Computed values

At the r2SCAN+rVV10 level, Ba₆SSe₃Te₂ (C2/m, no. 12) shows an elastic constant (C46) of -5.4 GPa. According to DFT (r2SCAN), Ba₃GeO₅ (P4/ncc, no. 130) has an elastic constant (C11) of 98.8 GPa, an elastic constant (C12) of 25.8 GPa, an elastic constant (C13) of 51.6 GPa, an elastic constant (C33) of 120 GPa, an elastic constant (C44) of 50.5 GPa and an elastic constant (C66) of 33.3 GPa. According to DFT (r2SCAN), LiMoS2 (P-1) has an elastic constant (C45) of 0.3 GPa, an elastic constant (C46) of -5.6 GPa and an elastic constant (C56) of -0.9 GPa. At the DFT (r2SCAN) level, Cu₂MnPd₈ (C2/m, no. 12) shows an elastic constant (C46) of 3.5 GPa. At the DFT (r2SCAN) level, samarium zirconate (Fd-3m, no. 227) shows an elastic constant (C11) of 309 GPa, an elastic constant (C12) of 112 GPa and an elastic constant (C44) of 95.2 GPa. At the r2SCAN+rVV10 level, F₆H₃O₄SSb (P-1, no. 2) shows an elastic constant (C44) of 5.3 GPa, an elastic constant (C55) of 6.4 GPa, an elastic constant (C66) of 14.3 GPa, an elastic constant (C14) of -0.9 GPa, an elastic constant (C15) of 3.9 GPa and an elastic constant (C16) of -4.8 GPa. At the r2SCAN+rVV10 level, C₄H₄O₂ (P-1, no. 2) shows an elastic constant (C11) of 27.9 GPa, an elastic constant (C12) of 16.3 GPa, an elastic constant (C13) of 10.0 GPa, an elastic constant (C22) of 21.9 GPa, an elastic constant (C23) of 5.8 GPa and an elastic constant (C33) of 19.9 GPa. At the DFT (r2SCAN) level, MnNiPdAl (F-43m) (remark: elastically unstable) shows an elastic constant (C11) of 155 GPa, an elastic constant (C12) of 161 GPa and an elastic constant (C44) of 97.8 GPa.